Computed values

Compound, Symmetry, System, lab value, Theory, Remark, Result
wadsleyite (Mg2SiO4), Imma, interstitial P, -, r2SCAN meta-GGA, -, effective volume of one added phosphorus atom 32.3 Å3; total magnetic moment of the cell with one extra P atom relative to the pristine cell 1 μB
CaRu2B2, I4/mmm, interstitial C, -, DFT (PBEsol), -, total magnetic moment of the cell with one extra C atom relative to the pristine cell 0.00 μB
CaO4Sr, C2/m, -, -, HSE06 hybrid DFT, -, calculated direct gap Eg^dir 4.90 eV; calculated band gap with SOC 4.90 eV
BiCHo3, Pm-3m, -, -, r²SCAN+rVV10, -, bulk modulus K 86 GPa
ferrobustamite (Ca5FeO18Si6), -, -, -, HSE06 hybrid DFT, -, calculated energy gap 3.97 eV
Ta2Nb2C3, C2/m, -, -, r2SCAN meta-GGA, -, bulk modulus K 267 GPa
CoGeLiTi, F-43m, -, -, r2SCAN meta-GGA, -, atomic volume 12.1 Å^3/atom
Cd15Cu32MnO64, I-4, -, -, r²SCAN+U, the magnetic order is undecided, magnetic moment per atom 0.04 μB/atom
Cs24Pr7YO24, Cm, (31-2) surface, -, r2SCAN meta-GGA, -, surface energy σ 0.23 J/m²
Al31Bi16NiSb16, C2, -, -, r²SCAN+rVV10, -, mass per unit volume 5.30 g/cm^3; energy relative to the most stable decomposition products 66 meV atom⁻¹; cohesion energy 3.30 eV atom⁻¹; total DOS at the Fermi energy 0.00 per eV per atom
potassium dimolybdate, P-1, (1-10) facet, -, r2SCAN meta-GGA, -, surface energy σ 0.29 J/m²
SrCaZn, P4/nmm, -, -, r2SCAN meta-GGA, -, atomic volume 33.7 Å^3/atom
NaPb4Se5, Immm, -, -, RPBE, relaxed again to a volume 9% larger than its try's, ΔE_CO* (RPBE) -0.09 eV
CaSe, F-43m, -, -, r²SCAN+rVV10, -, magnetic moment per atom 0.00 μB/atom
La2O5Sr2, Cmce, (110) facet, -, r2SCAN meta-GGA, -, adsorption energy E_ads of NH3 on a surface metal or metalloid cation -0.78 eV
CaAg2Bi2, Cmcm, -, -, r2SCAN meta-GGA, -, heat of formation -0.33 eV atom⁻¹
PbSe8Zr4, R-3m, -, -, r²SCAN+rVV10, -, magnetic moment per atom 0.00 μB/atom
Mn2VO5, Pnma, -, -, r²SCAN+U, -, shear modulus G 48 GPa; modulus of elasticity 126 GPa
GaInSe3, P6_1, -, -, r²SCAN+rVV10, -, mass per unit volume 5.27 g/cm^3; energy relative to the most stable decomposition products -10 meV atom⁻¹; cohesion energy 3.45 eV atom⁻¹
LiScS2, R-3m, -, -, HSE06 hybrid DFT, -, heat of formation -1.97 eV atom⁻¹
BaIBr, Pnma, (101) surface, -, r²SCAN+rVV10, -, surface energy σ 0.38 J/m²
Ga2HgO4, Fd-3m, (100) facet, -, r2SCAN meta-GGA, -, IP 6.06 eV
Fe11Rh5, P4/mmm, -, -, r2SCAN meta-GGA, -, magnetic moment per atom 2.35 μB/atom
LiO4ScSi, Pnma, -, "bulk modulus = 118 GPa (olivine, single crystal, 300 K, isothermal, K' fixed at 4, high-pressure X-ray diffraction)", HSE06 hybrid DFT, -, HSE06 bulk modulus 114 GPa; HSE06 shear modulus G 70 GPa; HSE06 Young's modulus 174 GPa